## O/Pd(111) after exposure to 3 L of O2 at 350 K
kinetic Monte Carlo on BEEF-vdW (VASP) results
surface coverage of O atoms: 0.00 ML

## O/W(110) after exposure to 4.6 L of O2 at 300 K
kinetic Monte Carlo on BEEF-vdW (VASP, hop ceiling: 0.2, runs: 64) results
surface coverage of O atoms: 0.63 ML

## O/Ti(0001) after exposure to 172 L of O2 at 400 K
kinetic Monte Carlo on r²SCAN (VASP) results
surface coverage of O atoms: 0.92 ML

## O/Ir(111) after exposure to 30 L of O2 at 200 K
kinetic Monte Carlo on PET-MAD (a learned potential) results
surface coverage of O atoms: 0.70 ML

## O/Mo(110) after exposure to 10 L of O2 at 300 K
kinetic Monte Carlo on the mean of r²SCAN and BEEF-vdW results
surface coverage of O atoms: 0.65 ML

## O/Pt(111) after exposure to 1 L of O2 at 450 K
kinetic Monte Carlo on BEEF-vdW (VASP) results
surface coverage of O atoms: 0.00 ML

## O/V(110) after exposure to 1000 L of O2 at 250 K
kinetic Monte Carlo on the mean of r²SCAN and BEEF-vdW results
remark: a bulk oxide is more stable
surface coverage of O atoms: 1 ML

## chemisorbed O on 1 ML Rh/Ir(111) after dosing 1000 L of O2 at 250 K
kinetic Monte Carlo on r²SCAN (VASP) results
surface coverage of O atoms: 0.50 ML

## oxygen on Cu(111), after 30 L of O2 at 400 K
kinetic Monte Carlo on r²SCAN (VASP) results
surface coverage of O atoms: 0.17 ML

## O/Zr(0001) after exposure to 300 L of O2 at 600 K
kinetic Monte Carlo on BEEF-vdW (VASP) results
surface coverage of O atoms: 1 ML

## chemisorbed O on 1 ML Rh/Pt(111) after dosing 300 L of O2 at 600 K
kinetic Monte Carlo on PET-MAD (a learned potential) results
surface coverage of O atoms: 0.85 ML

## oxygen on a monolayer of Pt on Ir(111), after 3 L of O2 at 400 K
kinetic Monte Carlo on the mean of r²SCAN and BEEF-vdW results
surface coverage of O atoms: 0.00 ML